clean Co(0001), surface Co atom (bonded to 9 Co, and to P of the adsorbate; 0.1 Å above the adsorbate-free surface's top heavy atom) beside reacted PH3 (split into PH2 (on Co) and H (on Co)), 1.19 nm⁻² coverage | RPBE ΔSCF on r2SCAN+rVV10 geometries (remark: its lab check passed, but had no case like this; other products may be lower; about the mean of a spin-split line) | binding energy offset of the cobalt 2p3/2 photoemission peak from the substrate's own peak -0.05 eV
pristine CoSi2(111) terminated by a complete Si–Co–Si triple layer, surface Co atom (bonded to 7 Si, and to S of the adsorbate; 0.7 Å below the adsorbate-free surface's top heavy atom) beside reacted COS (split into CO (on Co) and S (on Co and Si)), 0.91 nm⁻² coverage | PBEsol ΔSCF on r2SCAN+rVV10 geometries (remark: its lab check passed, but had no case like this; other products may be lower) | binding energy offset of the cobalt 2p3/2 photoemission peak from the substrate's own peak -0.23 eV